{"compound": "hcp elemental sodium", "method": "WC", "density of states within about 0.4 eV of the Fermi energy [states/eV per atom]": 0.438}
{"compound": "Ta4Pt", "space_group": "Fmmm", "method": "rev-vdW-DF2", "density of states within about 0.4 eV of the Fermi energy [states/eV per atom]": 0.999}
{"compound": "Cd4Cu4S7Se", "space_group": "P3m1", "method": "DFT (r2SCAN)", "density of states within about 0.4 eV of the Fermi energy [states/eV per atom]": 0.629}
{"compound": "Y10PN", "space_group": "P2/m", "system": "(001) plane strained biaxially by +3%", "method": "SG4", "density of states within about 0.4 eV of the Fermi energy [states/eV per atom]": 1.315, "strain-induced change in total energy [meV/atom]": 17.60, "mean in-plane stress σ∥ (positive = tensile) [GPa]": 3.157}
{"compound": "TaAu4", "space_group": "I4/mmm", "method": "DFT-PBEsol", "remark": "doubtful: it relaxed to a cell whose proportions differ from the given one's by over 8%", "density of states within about 0.4 eV of the Fermi energy [states/eV per atom]": 0.448}
{"compound": "La3Ni2O6 (La-326)", "space_group": "I4/mmm", "method": "DFT (r2SCAN)", "density of states within about 0.4 eV of the Fermi energy [states/eV per atom]": 0.192}
{"compound": "Ca3MgAg5La3", "space_group": "Imm2", "method": "DFT-PBEsol", "density of states within about 0.4 eV of the Fermi energy [states/eV per atom]": 0.748, "shear modulus (VRH average) [GPa]": 19.67, "Hill-averaged Young's modulus [GPa]": 52.00, "largest normal-mode wavenumber at the simulation cell's Brillouin-zone center [cm^-1]": 214.3, "mixing enthalpy with respect to Fm-3m CaMg2La and Fm-3m CaAg2La [meV/atom]": 10.02, "VRH Poisson's ratio": 0.322}
{"compound": "In4AuSb4As", "space_group": "Imm2", "method": "DFT (r2SCAN)", "density of states within about 0.4 eV of the Fermi energy [states/eV per atom]": 0.401, "largest normal-mode wavenumber at the simulation cell's Brillouin-zone center [cm^-1]": 195.6, "mixing enthalpy with respect to Imm2 In4AuSb5 and Imm2 In4AuAs5 [meV/atom]": 18.85}
{"compound": "Ni2InF8", "space_group": "C2/m", "system": "on the lattice of Pd2InF8", "method": "DFT (LDA)", "density of states within about 0.4 eV of the Fermi energy [states/eV per atom]": 0.514, "degree of spin polarisation around EF [%]": -9.32, "largest single-site spin moment (m_max) [μB]": 1.142}
{"compound": "Cu4Ni2Sn3Sb3", "space_group": "R32", "system": "under biaxial strain of +3% in the (11-20) plane, other dimensions fixed", "method": "hybrid DFT (HSE06)", "density of states within about 0.4 eV of the Fermi energy [states/eV per atom]": 0.350, "strain-induced change in total energy [meV/atom]": 19.09, "mean in-plane stress σ∥ (positive = tensile) [GPa]": 5.118}
{"compound": "Al3N2As", "space_group": "P6_3mc", "method": "hybrid DFT (HSE06)", "density of states within about 0.4 eV of the Fermi energy [states/eV per atom]": 0.064}
{"compound": "La2CoNi5Cu4", "space_group": "Cmmm", "method": "WC", "density of states within about 0.4 eV of the Fermi energy [states/eV per atom]": 0.820, "degree of spin polarisation around EF [%]": -30.31, "largest single-site spin moment (m_max) [μB]": 1.237}
{"compound": "Nb2TiSnS8", "space_group": "P-1", "method": "DFT (r2SCAN)", "density of states within about 0.4 eV of the Fermi energy [states/eV per atom]": 0.420}
{"compound": "Ir6SiGe", "space_group": "I-42m", "method": "DFT (LDA)", "density of states within about 0.4 eV of the Fermi energy [states/eV per atom]": 0.637}
{"compound": "Hf2SnBi3", "space_group": "P-4m2", "method": "DFT (r2SCAN)", "density of states within about 0.4 eV of the Fermi energy [states/eV per atom]": 0.398, "largest normal-mode wavenumber at the simulation cell's Brillouin-zone center [cm^-1]": 179.6}
{"compound": "Ti3Nb2Pd", "space_group": "P4/mmm", "method": "LDA (VWN)", "density of states within about 0.4 eV of the Fermi energy [states/eV per atom]": 1.238}
{"compound": "V4Rh4Zn3In", "space_group": "I4mm", "method": "optPBE-vdW", "remark": "doubtful: it relaxed to a cell whose proportions differ from the given one's by over 8%", "density of states within about 0.4 eV of the Fermi energy [states/eV per atom]": 0.828, "mixing enthalpy with respect to P4/nmm VRhZn and P4/nmm VRhIn [meV/atom]": 27.15}
{"compound": "NiPd3Si8", "space_group": "Pm-3m", "method": "DFT-PBEsol", "density of states within about 0.4 eV of the Fermi energy [states/eV per atom]": 0.324}
{"compound": "Au4Al", "space_group": "I4/m", "method": "vdW-DF-cx", "density of states within about 0.4 eV of the Fermi energy [states/eV per atom]": 0.283}
{"compound": "Nb11Ru", "space_group": "Immm", "method": "r2SCAN+rVV10", "density of states within about 0.4 eV of the Fermi energy [states/eV per atom]": 1.068}
{"compound": "MgPd2Ag", "space_group": "C2/m", "method": "SG4", "density of states within about 0.4 eV of the Fermi energy [states/eV per atom]": 0.368}
{"compound": "Nb3Mo", "space_group": "C2/m", "method": "DFT-PBEsol", "density of states within about 0.4 eV of the Fermi energy [states/eV per atom]": 1.003, "largest normal-mode wavenumber at the simulation cell's Brillouin-zone center [cm^-1]": 241.0}
{"compound": "V10InGa", "space_group": "C2/m", "method": "DFT-PBEsol", "density of states within about 0.4 eV of the Fermi energy [states/eV per atom]": 0.979}
{"compound": "NbHf5C6", "space_group": "P-3m1", "method": "SG4", "density of states within about 0.4 eV of the Fermi energy [states/eV per atom]": 0.209}